Computed values

| formula | method | remark | result |
|---|---|---|---|
| H<sub>3</sub>Ge-OH bond activation by insertion of AlH | CCSD(T) at the basis limit | - | binding energy of the complex 57.09 kJ/mol; insertion barrier -27.01 kJ/mol; reaction energy -261.15 kJ/mol |
| a Σ7(123) grain boundary in Cu with S in hole 3 and C for its tight atom, in a 2-fold cell | r²SCAN (our DFT code, on a learned potential's structure, mesh ang: 45) | - | segregation energy per defect -0.66 eV; boundary energy 0.51 J/m² |
| S diffusion along Si⁴⁺–O–Si⁴⁺ in a-SiO<sub>2</sub> (model A, crossing 28, ∠Si–O–Si = 140°) | PET-MAD (a learned potential) | - | migration barrier 0.69 eV |
| amorphous Ti<sub>0.50</sub>Si<sub>0.50</sub> contact on Si (sample 6) with Al in place of the Si atom at site 7 in the film (adjacent to 7 Ti and 3 Si) | r2SCAN | - | volume added by the dopant 2.52 Å³; energy left once the dopant is taken out 0.00052 eV; volume change left once the dopant is taken out, in size 0.078 Å³ |
| (11-23) grain-boundary interface in ruthenium | r²SCAN (our DFT code, on a learned potential's structure) | - | specific resistance 0.62 fΩ m² |
| Si-site S at the junction of amorphous Ti<sub>0.50</sub>(Si,Ge)0.50 with Si<sub>0.5</sub>Ge<sub>0.5</sub> (wide sample no. 3, plane 5, site no. 3, local environment: 1 Ge, 3 Si) | HSE06 (VASP, unrelaxed) | - | segregation energy from the bulk -0.77 eV; shift of the electron barrier -0.797 eV |
| Sb migration along Si²⁺–Si³⁺–O at the Si(001)/SiO<sub>2</sub> interface (model B, entry 6, Si–Si bond length 2.32 Å, Si–O–Si bond angle 137°) | HSE06 (VASP, on relaxed structures, arrangements: 3, force limit: 0.04) | - | migration barrier 0 eV |
| oxygen adsorbed on a single atomic layer of scandium on hafnium (0001) | BEEF-vdW (VASP, free layers: 3, k points: 12, layers: 7) | may be unconverged | change in work function at 1/4 ML -0.06 eV |
| Sb in a void of the film (site 1, with 4 Ti and 5 Si as neighbours) at a contact of amorphous Ti0.50Si0.50 on Si, sample 23 | HSE06 (our DFT code, unrelaxed, k points: 2, spin orbit: False) | - | segregation energy from the bulk 0.06 eV; shift of the electron barrier -0.140 eV |
| Σ5(310) symmetric tilt grain boundary in Ir with S on the large-volume substitutional site | r²SCAN (VASP, on a learned potential's structure, mesh ang: 24) | - | segregation energy per defect -2.19 eV |
| O-segregated Σ3(111) Mo GB (2-fold cell, interstitial site 3) | r²SCAN (CP2K, on a learned potential's structure, mesh ang: 28, transmission mesh ang: 130) | - | specific resistance 0.918 fΩ m² |
| chemisorbed oxygen on Ti(0001) with -3% lattice strain | the mean of r²SCAN and BEEF-vdW | - | O adsorption energy at 1/4 ML -6.02 eV; O adsorption energy from 1/4 to 1/2 ML -5.54 eV; O adsorption energy from 1/2 to 1 ML -4.69 eV; change in work function at 1/4 ML -0.18 eV; upright O vibration at 1/4 ML 469 cm⁻¹; energy of swapping the top two layers under oxygen 0.00 eV/atom |
| Σ17(530) Mo grain boundary interstitially co-doped with S (site 1) and C (site 3) | r2SCAN | - | excess volume 0.675 Å; specific resistance 1.314 fΩ m² |
| H<sub>3</sub>Si-GeH<sub>3</sub> bond activation by insertion of Al(SiH<sub>3</sub>) | CCSD(T) at the basis limit | - | insertion barrier 25.57 kJ/mol; reaction energy -136.36 kJ/mol; singlet-triplet gap of the attacker 142.10 kJ/mol |
| 2-fold supercell of the Σ5(210) iridium grain boundary with phosphorus and boron co-segregated to interstitial sites 1 and 2 respectively | PET-MAD (a learned potential) | - | segregation energy per defect -1.20 eV; boundary energy 0.22 J/m²; excess volume 0.730 Å |
| O<sub>ads</sub> on Zr(0001) (O<sub>2</sub> dose 116 L, dosing temperature 400 K) | kinetic Monte Carlo on r²SCAN (VASP) | - | oxygen coverage 0.82 ML |
| O/Ru(1 ML)/Pd(111) (ε = +0.8%) | the mean of r²SCAN and BEEF-vdW | - | O adsorption energy at 1/4 ML -3.35 eV; energy of swapping the top two layers under oxygen 0.47 eV/atom |
| Σ3(111) CSL boundary in Mo hosting carbon in interstitial void no. 1 | r²SCAN (VASP, on a learned potential's structure, cutoff ev: 450, mesh ang: 32, semicore: True) | - | segregation energy per defect -2.15 eV |
| a Σ5(210) grain boundary in Rh with B in hole 1 | LDA (VASP, on a learned potential's structure, grain ang: 14, mesh ang: 45, relaxed ang: 10) | - | segregation energy per defect -1.41 eV; boundary energy 0.29 J/m² |
| Si hopping along O-Si⁴⁺-O at a Si(001)/SiO2 interface, model A (around 1: Si-O-Si 118° and 132°) | HSE06 (VASP, on relaxed structures, arrangements: 3) | - | formation energy relative to the atom in crystalline Si 4.81 eV |
| B migration along Si²⁺–O–Si²⁺ at the Si(001)/SiO<sub>2</sub> interface in the +1 charge state (model B, across site 18, Si–O–Si angle 147°) | PET-MAD (a learned potential) | - | migration barrier 1.62 eV |
| a-Ti<sub>0.33</sub>Si<sub>0.67</sub>/Si interface model 2 with In_Si in plane 2 (site 1, 4 Si in the first shell) | r²SCAN (VASP, relaxed) | - | segregation energy from the bulk -0.52 eV; shift of the electron barrier 0.089 eV; volume added by the dopant 9.03 Å³ |
| O/Tc(1 ML)/Pt(111) (ε = +1%) | the mean of r²SCAN and BEEF-vdW | - | O adsorption energy at 1/4 ML -3.92 eV; energy of swapping the top two layers under oxygen 0.62 eV/atom |
| amorphous Ti<sub>0.50</sub>(Si,Ge)0.50 contact to Si<sub>0.5</sub>Ge<sub>0.5</sub> with Ge replaced by Se at film site 3 (neighbouring atoms 4 Ti and 3 Si, wide sample 3) | HSE06 (VASP, unrelaxed) | - | segregation energy from the bulk -1.53 eV; shift of the electron barrier -0.049 eV |